First-principles data

When monoclinic In2Ge2O7 is calculated with DFT (LDA), the formation energy is -1.9 eV per atom.
We ran hybrid DFT (HSE06) on Cd3Hg2SSe4 (R3m, rhombohedral) and found that its volume is 28 Å³ per atom.
We ran DFT (r2SCAN) on Ba4Zn (I4/mmm, tetragonal) and found that its formation energy is -0.1 eV per atom.
We ran DFT (r2SCAN) on Hf3NbPd2 (P4mm, tetragonal) and found that its density is 12.35 g/cm³, its mean distance to the nearest neighbour is 2.853 Å, its lattice constant a is 3.183 Å, its lattice constant c is 11.17 Å and its mean distance from the Nb site to its 14 nearest neighbours is 3.076 Å.